According to RPA, on RPBE's structures, the (0001) ZrTiRh₆ surface (P6₃/mmc) has an adsorption energy of CO in the RPA of -1.80 eV.
According to RPA, on RPBE's structures, the (0001) Ni₃GeTe₂ surface (P6₃/mmc) (sites: 2) has an adsorption energy of CO in the RPA of -0.06 eV.
According to RPA, on RPBE's structures, the (110) TiMoGa₆ surface (Cmmm) (sites: 2) has an adsorption energy of CO in the RPA of -1.61 eV.
At the RPA, on RPBE's structures level, the (0001) ZrTa₂Al₂C₂ surface (R3̄m) (sites: 2) shows an adsorption energy of CO in the RPA of -1.40 eV.